Simulation summary

Within r²SCAN, the F_{O}-Si_{Zn} complex in B4 zinc(II) oxide is found to have a binding energy (positive if they attract) (F_O(+1) + Si_Zn(+2) → F_O–Si_Zn(+3)) of -1.42 eV.

the PdK₂Se₂(0 1 1) surface (space group Immm, #71) (K termination above Se, from the bulk band edges) was studied in HSE06, where its ionization potential equals 4.00 eV.

A Thᵢ center in β-thorium(IV) chloride was studied in DD-RSH-CAM (remark: further charges may be stable; From another starting structure this defect rearranged the whole cell, so a lower form exists, its energies are upper limits, and its levels may be wrong), where its transition level above valence band (+1/-1) equals 5.43 eV, its transition level below conduction band (+1/-1) equals 1.34 eV, its transition level above valence band (-1/-2) equals 6.21 eV and its transition level below conduction band (-1/-2) equals 0.56 eV.

the VCa₂O₄(1 1 1) surface (space group Pbam, #55) (2 O termination above CaO, from the bulk band edges) was studied in HSE06, where its electron affinity equals 1.75 eV.

RbTlInCl3 (space group C2/m) was studied in r2SCAN+rVV10, where its energy of formation equals -1.46 eV per atom.

Within HSE06, a Hᵢ center in Na₃OCl (space group Pm3̄m, #221) is found to have a transition level above valence band (+1/-1) of 3.25 eV and a transition level below conduction band (+1/-1) of 0.33 eV.

A Vac_{Ge} center in clinopyroxene MgCaGe₂O₆ was studied in r2SCAN with HSE06 band edges, where its unpaired electrons (charge +2) equals 0.00, its unpaired electrons (charge +1) equals 1, its unpaired electrons (charge 0) equals 2, its unpaired electrons (charge -1) equals 1, its unpaired electrons (charge -2) equals 0.00 and its unpaired electrons (charge -3) equals 1.

Within r2SCAN+rVV10, the hafnium disulphide(0001) surface (space group P6₃/mmc, #194) (S termination above Hf) is found to have a surface energy of 0.10 J/m².

Within r²SCAN, the Ru₂Ca₄O₉(0 0 1) surface (space group P2₁/c, #14) (O termination above O and O, from the bulk band edges) is found to have an electron affinity of 4.21 eV.

Within r2SCAN+rVV10 with HSE06 band edges, a Vac_{H} center in AgC₃N₂H₆S (space group P1̄, #2) (2i site, fractional coordinates 0.4, 0.34, 0.5, in equilibrium with the competing phases the host would decompose into) (remark: further charges may be stable) is found to have a formation energy with Fermi level in mid gap of 1.47 eV.

Within r²SCAN, a neutral Ti vacancy in Ti3VN4 (space group Pm-3m) (Ti-rich) is found to have a unrelaxed formation energy of 4.46 eV and a change of net moment of 0.0 μB.

Hole self-trapping in strontium trisulfide (space group P4̄2₁m, #113) was studied in r²SCAN, where its trapping energy equals 0.19 eV, its level above valence band equals 0.65 eV and its distortion energy equals 0.46 eV.